Computed values

We ran HSE06 on r²SCAN geometries on In:CdSe in the wurtzite (P6₃mc) structure at [In] = 4.9×10²⁰ cm⁻³, i.e. 2.78% of the Cd sites (regular array of uncharged dopant atoms, r2SCAN+rVV10-optimized cell of the undoped host, spin-orbit effects omitted) (remark: not checked against measurements) and found that its number of free electrons per dopant is 1 and its calculated band gap of the undoped host is 1.556 eV.
When Si-substituted InSb (F-43m, 1.56% Si occupancy on the In site, 2.3×10²⁰ cm⁻³) (regular array of uncharged dopant atoms, r2SCAN+rVV10-optimized cell of the undoped host, spin-orbit effects omitted) is calculated with TASK on r²SCAN geometries (remark: not checked against measurements), the number of free electrons per dopant is 1.
We ran r2SCAN on Zn2SnO4 (P4122) with Zr on 3.12% of the Zn sites (7.7×10²⁰ cm⁻³) (periodic array of neutral dopants, site beside 6 O, at the undoped r2SCAN lattice, site symmetry 2, no spin-orbit coupling) (remark: not checked against measurements; another form is close in energy, and other methods may prefer it) and found that its number of free electrons per dopant is 2.
When AlN:O (P63mc, [O] = 1.3×10²¹ cm⁻³, 2.78% of N sites) (non-SOC calculation, ordered array of neutral impurities, host at its undoped r2SCAN lattice constants) is calculated with TASK on r²SCAN geometries (remark: not checked against measurements), the number of free electrons per dopant is 1.
When heavily F-doped In2O3 (Ia-3) with 1.04% substitution on the O sublattice (4.8×10²⁰ cm⁻³) (non-SOC calculation, ordered array of neutral impurities, host at its undoped r2SCAN lattice constants) is calculated with TASK on r²SCAN geometries (remark: not checked against measurements), the number of free electrons per dopant is 1.
We ran LAK on r²SCAN geometries on Cl-substituted CdTe (F-43m, 6.25% Cl occupancy on the Te site, 9.0×10²⁰ cm⁻³) (regular array of uncharged dopant atoms, r2SCAN+rVV10-optimized cell of the undoped host, spin-orbit effects omitted) (remark: not checked against measurements) and found that its number of free electrons per dopant is 1.
We ran LAK on r²SCAN+rVV10 geometries on hexagonal 2H-WSe2 (P63/mmc) with Se sites 1% occupied by Cl (3.2×10²⁰ dopants/cm³) (layered bulk, neutral dopants in a periodic supercell, undoped r2SCAN+rVV10 lattice parameters, without SOC) (remark: not checked against measurements) and found that its number of free electrons per dopant is 1.
We ran LAK on r²SCAN geometries on monoclinic β-Ga2O3 (C2/m) with 1.67% of the Ga atoms replaced by P (6.3×10²⁰ cm⁻³) (ordered array of neutral impurities, 4 nearest-neighbor O, pure host's r2SCAN lattice, local symmetry Cs, spin-orbit coupling neglected) (remark: not checked against measurements) and found that its number of free electrons per dopant is 2.
When MgZnO2:Ce (space group Pmc2₁) with Ce substituting 12.5% of Mg, [Ce_Mg] = 2.6×10²¹ cm⁻³ (ordered alloy, periodic dopants in charge state q = 0, undoped lattice parameters from r2SCAN, w/o SOC) is calculated with TASK on r²SCAN geometries (remark: not checked against measurements; one dopant per cell can't show mixed charge states), the number of free electrons per dopant is 1.
We ran TASK on r²SCAN geometries on Si-doped MgZnO2 (Pmc2₁) with 3.12% of the Mg sites replaced by Si (6.6×10²⁰ cm⁻³) (ordered alloy, periodic dopants in charge state q = 0, undoped lattice parameters from r2SCAN, w/o SOC) (remark: not checked against measurements) and found that its number of free electrons per dopant is 2.
When Sb-substituted diamond (Fd-3m, Sb/(Sb+C) = 1.56%, Sb content 2.8×10²¹ cm⁻³) (non-SOC calculation, ordered array of neutral impurities, host at its undoped r2SCAN lattice constants) is calculated with TASK on r²SCAN geometries (remark: not checked against measurements), the number of free electrons per dopant is 1.
We ran r2SCAN on Te-substituted BAs (F-43m, 1.56% Te occupancy on the As site, 5.7×10²⁰ cm⁻³) (non-SOC calculation, ordered array of neutral impurities, host at its undoped r2SCAN lattice constants) (remark: not checked against measurements) and found that its number of free electrons per dopant is 1.